DFT results

Formula & Space group & Case & Theory & Remark & Result \\
\hline
OH-terminated m-HfO$_2$(-111) (terminal OH: 2.3 nm⁻², bridging OH: 2.3 nm⁻²) & - & C atom (bonded to 2 H, N and C; one of 8 alike) of intact adsorbed Hf(NEt2)4, coverage 0.57 per nm² & HSE06 ΔSCF on r²SCAN+rVV10 geometries & its lab check passed, but had no case like this; at best metastable, as a reacted form is lower & C 1s core-level binding energy (CLBE, from the surface's pre-adsorption vacuum level, aligned to one measured peak) 290.22 eV \\
Si(110), with one F on each top Si atom & - & etch step H(g) → H (on the site's own Si), with none of the surface's bonds parted (the first reaction of H• near the Si-Si chain bond of (*Si)(*SiF)2SiF), 1.25 nm² cell & r²SCAN+rVV10 & - & Δμ$_z$ per cell (surface with adsorbed products − initial surface, z pointing out of the surface) 0.00 e Å \\
N on Si's site near the interface of pseudomorphic Si0.75Ge0.25 on Si(001) & - & 3.7 Å into the Si from interface 1, at a site bonded to 4 Si & r²SCAN & one site in one model; shallow levels aren't counted & stable charge state at the VBM of Si$_{0.75}$Ge$_{0.25}$ 0.00 e; stable defect charge state at E$_F$ = E$_C$ of Si$_{0.75}$Ge$_{0.25}$ -1 e \\
a free-standing (101) film of 6 cation layers cut from anatase (I41/amd) TiO2 & - & 2×1 cell, bare, doped with 2 Al for Ti and 1 O vacancy per 39 Å² cell, dopants in the outermost cation layer & r²SCAN+rVV10 & this method missed its lab check & Al segregation energy ΔE$_{seg}$ (mid-film reference, negative when energetically preferred) -0.149 eV per Al \\
ordered Ga$_{0.125}$Al$_{0.875}$N & Cm & Ce$_{Al}$ center, an ordered alloy, on the 4b site with 4 N neighbours at a mean 1.89 Å, in the growth that favours it most, with chemical potentials relative to the elements of -2.2 eV for Ce and -2.05 eV for Al & r²SCAN with HSE06 band edges & not converged with the cell's size; the defect may not keep this charge in a larger cell; not checked against measurements & formation energy (charge -2, Fermi level at VBM) 14.38 eV \\
reaction AlH3(N(CH3)3)* → AlH3* + N(CH3)3* on Al-terminated Al3Ta(110) precovered with 7.2 Br per nm² & - & 1.4 nm² cell & harmonic transition-state theory on r²SCAN+rVV10//rev-vdW-DF2 & the same calculation in rev-vdW-DF2 missed its lab check on clean surfaces' barriers; the layer has a lower arrangement that the search missed; the surface itself rearranges; may include a further rebuilding of the surface; the saddle is mainly another motion than the bond's breaking; may be too fast, as any rise to the separated fragments isn't counted & log₁₀ of the reaction probability per gas-surface collision at 300 °C, without blocking by the layer -0.2 \\
surface obtained by adding 18.2 H atoms per nm² to bare Cu(111) & - & recoil ejection of Cu from the surface, kick along the outward normal to the Cu atom, which has 9 Cu-Cu and 3 Cu-H bonds to the surface and lies 0.85 Å below the highest atom, 0.66 nm² cell at 0 K, one trajectory after a recoil of 5.688 eV & r²SCAN molecular dynamics & - & magnetisation integrated within the Cu's atomic spheres at t = 126.15 fs 0.23 μB; magnetisation integrated within the Cu's atomic spheres at t = 167.95 fs 0.30 μB \\
a-Ga-Zn-O (cation ratio Ga:Zn = 1:1) & - & Zn atom (neighbours O at 1.89, 1.94, 1.97 and 2.09 Å; nearest metal Zn at 2.90 Å; 3.49 Å from the defect) at an O vacancy (charge +2; the missing O was bonded to 1 Ga and 3 Zn; nearest metals Ga at 2.1 Å, Zn at 2.7 Å, Zn at 2.8 Å, Zn at 2.9 Å and Ga at 3.2 Å) & r²SCAN & not checked against measurements; a learned potential made the glass; includes a lasting rearrangement of the glass; without the cell's charged background, about 0.2 eV higher per unit of positive charge; with the core hole its sign may differ & initial-state Zn 1s core-level shift (CLS) from the mean Zn binding energy in the defect-free film -0.17 eV; initial-state Zn 1s core-level shift (CLS) from the same atom's binding energy in the pristine structure 0.45 eV \\
C vacancy near the SiO$_2$/4H-SiC(11-20) interface & - & 0.8 Å into the 4H-SiC from interface 2, at a site bonded to 1 O + 3 Si & r²SCAN & one site in one model; shallow levels aren't counted; the defect moves or rebonds away from this site; includes a wider rearrangement of the stack & lowest-formation-energy charge state at the 4H-SiC conduction band minimum 0.00 e \\
a-In-Zn-O (cation ratio In:Zn = 5:1) & - & O atom (bonded to 2 In and 1 Zn; 3.82 Å from the defect) at an O vacancy holding one H (charge -1; as H on metal; the missing O was bonded to 4 In; nearest metals In at 2.0 Å, In at 2.2 Å, In at 2.3 Å, In at 2.4 Å and Zn at 3.3 Å) & r²SCAN & not checked against measurements; a learned potential made the glass; it may ionize in a larger cell; metals trap two of the electrons, and in HSE06 such forms are almost never as stable as charge +1; without the cell's charged background, about 0.2 eV higher per unit of positive charge; with the core hole its sign may differ & initial-state O 1s core-level shift (CLS) from the mean O binding energy in the defect-free film 0.21 eV; initial-state O 1s core-level shift (CLS) from the same atom's binding energy in the pristine structure -0.18 eV \\
inward hopping of S at the Si termination of CoSi$_2$(111) & - & 2.0 S atoms/nm², from its most stable site up to 2.58 Å deep to that 2.58 to 5.16 Å deep & rev-vdW-DF2 & not checked against measurements; the thin clean slab is slightly more stable with its upper planes slid; metastable, as a structure with a displaced host atom lies over 1 eV lower; the saddle leads to a state with a displaced host atom; not the effective barrier, as the route passes a lower minimum that would trap the atom & transition-state energy relative to the initial state, excluding zero-point energy 0.10 eV \\
reaction Sc(Me-amd)(Cp)* → Sc(Cp)* + Me-amd* on Sc/Si-terminated ScSi(010) (axes c < a < b) & - & Me-amd: N,N'-dimethylacetamidinate & harmonic transition-state theory on rev-vdW-DF2 & this method missed its lab check on barriers & log10 of the forward rate coefficient in s⁻¹ at 200 °C -8.2; log10 of the forward rate coefficient in s⁻¹ at 300 °C -4.5; log10 of the forward rate coefficient in s⁻¹ at 400 °C -1.8; log10 of the reverse reaction rate per site in s⁻¹ at unit coverages and 300 °C 7.0 \\
amorphous Ga-Zn oxide (Ga:Zn = 2:1) & - & O atom (of a hydroxyl; neighbours Zn at 1.89 Å (which has 4 O), Zn at 1.89 Å (4 O); H at 0.992 Å; 0.99 Å from the defect) at interstitial H (charge +1; as a hydroxyl; nearest metals Zn at 2.3 Å, Ga at 2.4 Å, Zn at 2.5 Å, Ga at 2.7 Å and Ga at 3.2 Å), 1 eV broadening, energy scale calibrated to ZnO's measured peak & r²SCAN with a full core hole & not checked against measurements; a learned potential made the glass; includes a lasting rearrangement of the glass & O K-edge absorption cross section at the 1st of 3 peaks 1.30 Mb; O K-edge XAS peak cross-section (peak 2 of 3) 0.86 Mb; oxygen K-edge X-ray absorption cross section at peak 3 of 3 0.51 Mb \\
reaction of the F⁻ anion with Si(GeH$_3$)(OH)F–GeH$_3$ (model compound for SiGe) that cleaves the Si–Ge linkage in water & - & 3 further explicit waters, etchant at 1 mol/L, associative path & ωB97M-V/SMD//B3LYP-D4 & this method missed its lab check; ωB97M-V's barriers for Ge and SiGe are far above those from measured etch rates & in vacuo electronic energy contribution to the free energy of activation at 25 °C -132.9 kJ mol⁻¹; solvation contribution to the Gibbs free energy of activation (implicit solvent, 25 °C) 88.0 kJ mol⁻¹; ZPE contribution to ΔG‡ at 25 °C 9.4 kJ mol⁻¹; thermal enthalpy correction to ΔG‡ (excluding ZPE) at 25 °C -3.7 kJ mol⁻¹; −TΔ‡S (25 °C) 64.5 kJ mol⁻¹ \\
hydroxylated α-cristobalite SiO$_2$(101) (single silanols, 4.9 OH/nm²) & - & reaction O-H* + SiF4 → O-SiF3* + HF (first ligand exchange), 1.63 nm² cell & HSE06-D3(BJ)//r²SCAN+rVV10 with a ωB97M-V cluster correction & not checked against measurements & E$_{ads}$ before reaction (negative = bound) -0.34 eV; energy of the separated products relative to the separated reactants 0.02 eV; pre-desorption reaction energy E$_{rxn}$ (vs. separated reactants) -0.33 eV; gaseous product desorption energy 0.35 eV \\
BH$_2$ on Rh(111) precovered with C5HF6O2 (hfac) at 1.3 per nm² & - & 1.57 nm² cell, hfac: hexafluoroacetylacetonate & r²SCAN+rVV10//rev-vdW-DF2 & the same calculation in rev-vdW-DF2 missed its lab check on clean surfaces; the slab's lower magnetic state isn't used; the clean surface's cell may differ in width & change in adsorbate binding energy from the clean surface (positive = weakened, negative = strengthened) 0.03 eV \\